Computed values

NaCl-type VH / r2SCAN / volume: 7.6 Å³/atom
bismuth ruthenium aluminum oxide Bi2RuAlO6 (R-3) / SevenNet-l3i5 (machine-learned potential) / volume: 11.9 Å³/atom